| compound | space group | theory | E_f [eV per atom] |
|---|---|---|---|
| orthorhombic barium nickel fluoride | Cmc21, no. 36 | RPBE | -2.73 |
| K3SmGa3B12S12I | P6322 | HSEsol | -0.91 |